WC run on AuCrSc2C (space group Cmmm), 120° magnetic spiral finished: total magnetic moment per atom = 0.00 Bohr magnetons per atom
DFT (r2SCAN) run on AlCuCo2 (space group P4/mmm) finished: total magnetic moment per atom = 0.60 Bohr magnetons per atom
hybrid DFT (HSE06) run on γ-MnS (space group P63mc) (remark: not the ground state) finished: total magnetic moment per atom = 2.50 Bohr magnetons per atom
DFT (r2SCAN) run on manganese aluminum boride MAB phase, -1.2% (100) biaxial strain finished: total magnetic moment per atom = 0.16 Bohr magnetons per atom
DFT (r2SCAN) run on MnMg3O4 (space group Pmmm) finished: total magnetic moment per atom = 0.00 Bohr magnetons per atom
DFT (PBEsol) run on LiMnZrS4 (space group Imma) finished: total magnetic moment per atom = 0.53 Bohr magnetons per atom
DFT (LDA) run on CrRaS2 (space group P4/nmm), +4.5% (001) biaxial strain finished: total magnetic moment per atom = 0.99 Bohr magnetons per atom
MS-B86bl run on BiTi2ScO6 (space group I4mm) finished: total magnetic moment per atom = 0.17 Bohr magnetons per atom
r²SCAN-L run on PtCoRhTa (space group Pmmm), +1% strain along the [001] axis, no transverse cell relaxation finished: total magnetic moment per atom = 0.21 Bohr magnetons per atom
PBEsol+SOC run on Ir2MnV (space group P4/mmm) (remark: doubtful) finished: total magnetic moment per atom = 0.39 Bohr magnetons per atom
WC run on NiFe (space group Pm-3m) finished: total magnetic moment per atom = 1.73 Bohr magnetons per atom; vs observed: Fe0.5Ni0.5 (alloy, Fm-3m): saturation moment per atom 1.56 μB (single crystal, 300 K, disordered, volume magnetization)
rVV10 run on ZnPt4Co (space group P4/mmm) finished: total magnetic moment per atom = 0.45 Bohr magnetons per atom
WC run on MoCo2Al (space group Fm-3m), spins parallel finished: total magnetic moment per atom = 0.63 Bohr magnetons per atom
r²SCAN+SOC run on NpAsS (space group P4/nmm), +0.5% (001) biaxial strain finished: total magnetic moment per atom = 1.19 Bohr magnetons per atom
SOGGA run on TaAlCo3Ni (space group R3m) finished: total magnetic moment per atom = 0.26 Bohr magnetons per atom
DFT (PBEsol) run on ε-tricobalt nitride, -1.6% (10-10) biaxial strain finished: total magnetic moment per atom = 0.60 Bohr magnetons per atom
DFT (PBEsol) run on PdCo4 (space group I4/mmm), +0.75% (100) biaxial strain finished: total magnetic moment per atom = 1.43 Bohr magnetons per atom
vdW-DF-C09 run on Hf2CrIr (space group P4/mmm) finished: total magnetic moment per atom = 0.23 Bohr magnetons per atom
r²SCAN+SOC run on HoNaRb2F6 (space group I4/m) finished: total magnetic moment per atom = 0.40 Bohr magnetons per atom
PBEsol+SOC run on MnTl2SiSe4 (space group I-42m) finished: total magnetic moment per atom = 0.00 Bohr magnetons per atom
DFT (PBEsol) run on CrAl (space group Fd-3m) finished: total magnetic moment per atom = 0.00 Bohr magnetons per atom
LDA+SOC run on GaMnGe (space group P4/nmm), under biaxial strain of +3.6% in the (001) plane, other dimensions fixed finished: total magnetic moment per atom = 0.54 Bohr magnetons per atom; vs observed: unstrained GaMnGe (Cu2Sb type, P4/nmm): saturation moment per atom 0.553 μB
hybrid DFT (HSE06) run on AgCuCo6 (space group Pmm2), under 5 GPa pressure (remark: doubtful: the cells may be in different spin or electronic states, so their differences needn't come from the stated change) finished: total magnetic moment per atom = 1.48 Bohr magnetons per atom
DFT (r2SCAN) run on SnCoTiLi (space group F-43m), in the LiTiRhSn lattice finished: total magnetic moment per atom = 0.00 Bohr magnetons per atom